First-principles data

* FeCo (110) (Pm-3m)/Li2S (111) (Fm-3m), fit 2: r2SCAN+rVV10 (remark: this method failed a lab check: work of separation) work of interfacial separation 0.765 J/m2
* Fm-3m CsF(100) on Fm-3m RbH(100): r2SCAN+rVV10 work of interfacial separation 0.403 J/m2, d_min (film–substrate) 2.87 Å, interface dipole -0.805 eV
* Ba2Nb5O9 (001) (P4/mmm)/MoTe2 (001) (P21/m): r2SCAN+rVV10 work of interfacial separation 1.01 J/m2, d_min (film–substrate) 3.30 Å, ΔΦ (Ba2Nb5O9 relative to MoTe2) -2.76 eV
* MgO (100) (Fm-3m)/MgGeP2 (101) (I-42d): r2SCAN+rVV10 work of interfacial separation 0.699 J/m2, d_min (film–substrate) 2.01 Å, interface dipole -1.36 eV
* PbClF (001) (P4/nmm)/GaAs (110) (F-43m), fit 2: r2SCAN+rVV10 work of interfacial separation 0.192 J/m2, d_min (film–substrate) 3.50 Å, interface dipole 0.0370 eV
* F-43m BeTe(110) on Fd-3m Si(110): r2SCAN+rVV10 work of interfacial separation 1.98 J/m2, d_min (film–substrate) 2.20 Å, interface dipole -0.622 eV
* ZnP2 (001) (P43212)/GeAsSe (001) (Pnna): r2SCAN+rVV10 work of interfacial separation 0.355 J/m2, d_min (film–substrate) 3.17 Å, interface dipole 0.0419 eV
* Mg (0001) (P63/mmc)/NbRu (110) (P4/mmm): r2SCAN+rVV10 work of interfacial separation 2.76 J/m2, d_min (film–substrate) 2.64 Å, ΔΦ (Mg relative to NbRu) -0.687 eV